Simulation summary

amorphous InGaZnO₄ quenched at 270 K/ps, O atom (bonded to 2 In and 1 Zn; 2.56 Å from the defect) at interstitial H (charge -1; as a hydroxyl; nearest metals In at 2.5 Å, In at 2.5 Å, In at 2.8 Å, Zn at 2.8 Å and In at 3.0 Å)
functional: DFT-r2SCAN
remark: such values missed their lab check; a learned potential made the glass; metals trap two of the electrons, and in HSE06 such forms are almost never as stable as charge +1
¹⁷O quadrupole coupling constant (C_Q): -4.65 MHz
electric field gradient asymmetry parameter: 0.69